Simulation summary

r²SCAN+rVV10 run on Zr4W (space group I4/m) finished: calculated band gap = 0.00 eV
optB88-vdW run on ordered Cs0.8K0.2F (space group I4) finished: calculated band gap = 5.45 eV
HSE run on CaF2-type iron disilicide, +1% biaxial strain in the (111) plane finished: calculated band gap = 0.00 eV; vs experiment: unstrained FeSi2 (β, Cmce): band gap = 0.85 eV (direct)
r²SCAN+rVV10 run on Cu2Ga2S5 (space group P-3m1) finished: calculated band gap = 0.00 eV
HSE run on ordered HgS0.5Se0.5 (space group P63mc) finished: calculated band gap = 0.00 eV
BEEF-vdW run on ZrAuAl (space group P63/mmc) finished: calculated band gap = 0.00 eV
HSE run on alpha-tungstic oxide (space group P4/ncc) finished: calculated band gap = 2.05 eV; vs experiment: WO3 (phase not stated): band gap = 2.6 eV (direct)
GGA-PBEsol run on sodium diselenide (space group R3m) finished: calculated band gap = 0.32 eV